tetragonal SrPd$_{4}$Au$_{8}$ (I4/mmm) was studied in r²SCAN, where its real part of the dielectric constant at a wavelength of 633 nm equals -3.8 and its dielectric loss factor ε″ at 633 nm wavelength equals 14.

Within r²SCAN, Y5IrAg4 (P4/mmm) is found to have a stiffness matrix element C$_{11}$ of 115 GPa, a stiffness matrix element C$_{12}$ of 69.7 GPa, a stiffness matrix element C$_{13}$ of 62.5 GPa, a stiffness matrix element C$_{33}$ of 111 GPa, a stiffness matrix element C$_{44}$ of 35.4 GPa and a stiffness matrix element C$_{66}$ of 33.2 GPa.

tetragonal Ta$_{2}$Rh$_{2}$InSb (I$\bar{4}$2d) was studied in r²SCAN + spin-orbit coupling, where its r2SCAN E$_{g}$ w/ SOC equals 0.86 eV.

Within r²SCAN, cubic LaMn$_{4}$As$_{12}$ (Im$\bar{3}$) is found to have a volume of 19 Å^3/atom.

Within r²SCAN, tetragonal VMo$_{5}$Cr$_{4}$ (P4/mmm) is found to have an optical absorption per unit volume of a small spherical particle in water between 400 and 700 nm of 8.2 μm²/μm³ and an optical absorption per unit volume of a small spherical particle in water between 700 and 1350 nm of 3.4 μm²/μm³.

monoclinic La$_{6}$Ru$_{2}$PdBr$_{3}$ (C2/m) was studied in r²SCAN+rVV10, where its bare conduction-electron plasma energy E$_{p}$ equals 2.36 eV, its minimum unscreened ħω_p over polarizations equals 0.77 eV, its energy of the lowest plasmon mode equals 10.42 eV, its solar absorptance of an opaque sample equals 58 %, its VLT (10 nm film) equals 40 % and its width of the hyperbolic frequency range equals 0.01 eV.

C10H8N14O10 (P-1) was studied in r²SCAN+rVV10, where its energy above the convex hull equals 553 meV per atom, its cohesive energy equals 4.65 eV/atom and its mass density equals 1.91 g/cm³.

RbLi2PuCl6 (R-3) was studied in r²SCAN+U, where its average Rb Bader charge equals 0.90 e, its average Li Bader charge equals 0.92 e, its average Pu Bader charge equals 2.06 e and its average Cl Bader charge equals -0.80 e.